- gas-phase ion-pair formation e⁻ + AlH3(PMe3) → AlH2(PMe3)⁺ + H⁻ + e⁻: B2GP-PLYP-D3(BJ)//ωB97X-D3(BJ) (remark: not checked against measurements) E_th (thermochemical, 0 K) 8.20 eV
- Br⁻ formation from gaseous TaClBr2 by electron-induced ion-pair dissociation, leaving TaClBr⁺: CCSD(T)//ωB97X-D3(BJ) (remark: not checked against measurements; a ground state's spin is unsure) E_th (thermochemical, 0 K) 8.47 eV
- gas-phase ion-pair formation e⁻ + NEt → CH3CHN⁺ (rearranged) + H⁻ + e⁻, parent molecule: ethylnitrene: r2SCAN-D4//ωB97X-D3(BJ) (remark: not checked against measurements) E_th (thermochemical, 0 K) 7.26 eV
- the gas-phase dissociative ionization e⁻ + Ga(NCO) → Ga + NCO⁺ + 2 e⁻: CCSD(T)//ωB97X-D3(BJ) (remark: not checked against measurements) E_th (thermochemical, 0 K) 16.33 eV
- H⁻ formation from gaseous SnH3(OH) by electron-induced ion-pair dissociation, leaving SnH2(OH)⁺: PBE0-D3(BJ)//ωB97X-D3(BJ) (remark: not checked against measurements) E_th (thermochemical, 0 K) 9.93 eV
- gas-phase dissociative electron attachment e⁻ + NiF(dmap) → NiF⁻ + dmap, dmap: 1-dimethylamino-2-propoxo: r2SCAN-D4//ωB97X-D3(BJ) (remark: not checked against measurements; a ground state's spin is unsure) E_th (thermochemical, 0 K) 3.04 eV
- gas-phase dissociative electron attachment e⁻ + MoCl3(NMe2) → MoCl2(NMe2) + Cl⁻: r2SCAN-D4//ωB97X-D3(BJ) (remark: not checked against measurements) E_th (thermochemical, 0 K) 0.05 eV
- the gas-phase dissociative ionization e⁻ + VOCl2 → VOCl⁺ + Cl + 2 e⁻: ωB97M-V//ωB97X-D3(BJ) (remark: not checked against measurements) E_th (thermochemical, 0 K) 12.81 eV
- gas-phase dissociative electron attachment e⁻ + TiCpCl2 → TiCpCl + Cl⁻: B2GP-PLYP-D3(BJ)//ωB97X-D3(BJ) (remark: not checked against measurements) E_th (thermochemical, 0 K) 0.98 eV
- loss of F⁻ from AsFCl on gas-phase electron attachment to leave neutral AsCl: r2SCAN-D4//ωB97X-D3(BJ) (remark: not checked against measurements) E_th (thermochemical, 0 K) 1.11 eV
- gas-phase dissociative ionization e⁻ + GeH3(OiPr) → GeH3⁺ + OiPr + 2 e⁻: ωB97M-V//ωB97X-D3(BJ) (remark: not checked against measurements) E_th (thermochemical, 0 K) 11.60 eV
- gas-phase EI fragmentation SiH3(OAc) + e⁻ → [OAc]⁺ (rearrangement ion) + SiH3 + 2e⁻: CCSD(T)//ωB97X-D3(BJ) (remark: not checked against measurements) E_th (thermochemical, 0 K) 12.56 eV
- electron-impact cracking of MoF2Cl2 gas to MoF2Cl⁺ + Cl + 2e⁻: ωB97M-V//ωB97X-D3(BJ) (remark: not checked against measurements) E_th (thermochemical, 0 K) 12.55 eV
- the gas-phase dissociative electron attachment e⁻ + InCl3(NMe3) → InCl3⁻ + NMe3: PBE0-D3(BJ)//ωB97X-D3(BJ) (remark: not checked against measurements) E_th (thermochemical, 0 K) -0.92 eV
- reaction FeCl(CO)4(g) + e⁻ → FeCl(CO)3(g) + CO⁺(g) + 2e⁻: B2GP-PLYP-D3(BJ)//ωB97X-D3(BJ) (remark: not checked against measurements; a ground state's spin is unsure) E_th (thermochemical, 0 K) 15.28 eV
- the gas-phase dissociative ionization e⁻ + ZnH(OiPr) → Zn(OiPr)⁺ + H + 2 e⁻: PBE0-D3(BJ)//ωB97X-D3(BJ) (remark: not checked against measurements) E_th (thermochemical, 0 K) 11.33 eV
- the gas-phase dissociative electron attachment e⁻ + WHF5 → WF5⁻ + H: CCSD(T)//ωB97X-D3(BJ) (remark: not checked against measurements) E_th (thermochemical, 0 K) -0.41 eV
- gas-phase dissociative ionization e⁻ + SiHMe2 → SiHMe + CH3⁺ + 2 e⁻: CCSD(T)//ωB97X-D3(BJ) (remark: not checked against measurements) E_th (thermochemical, 0 K) 12.50 eV
- the gas-phase ion-pair formation e⁻ + SiMeCl2 → SiMeCl⁺ + Cl⁻ + e⁻: PBE0-D3(BJ)//ωB97X-D3(BJ) (remark: not checked against measurements) E_th (thermochemical, 0 K) 8.41 eV
- electron attachment to an isolated Se(SiH3)Cl molecule with dissociation into neutral SeCl and the SiH3⁻ anion: B2GP-PLYP-D3(BJ)//ωB97X-D3(BJ) (remark: not checked against measurements) E_th (thermochemical, 0 K) 1.74 eV
- F⁻ formation from gaseous WF3 by electron-induced ion-pair dissociation, leaving WF2⁺: B2GP-PLYP-D3(BJ)//ωB97X-D3(BJ) (remark: not checked against measurements; a ground state's spin is unsure) E_th (thermochemical, 0 K) 10.43 eV
- loss of F⁻ from BF(NH2)2 on gas-phase electron attachment to leave neutral B(NH2)2: PBE0-D3(BJ)//ωB97X-D3(BJ) (remark: not checked against measurements) E_th (thermochemical, 0 K) 3.79 eV
- electron-impact cracking of AlH2(NCO) gas to AlH(NCO)⁺ + H + 2e⁻: ωB97M-V//ωB97X-D3(BJ) (remark: not checked against measurements) E_th (thermochemical, 0 K) 10.81 eV
- gas-phase dissociative ionization e⁻ + ScCl2(SMe) → ScCl2 + SMe⁺ + 2 e⁻: r2SCAN-D4//ωB97X-D3(BJ) (remark: not checked against measurements) E_th (thermochemical, 0 K) 12.84 eV